Computed values

Task: estimate the r2SCAN+rVV10 result for substitutional B on the Si site (site 6 of 6) in C1 Ge1 Si2 (space group Pmm2) (1 in every 24 substituted).
Answer: density of states within about 0.4 eV of the Fermi level 0.109 states/eV per atom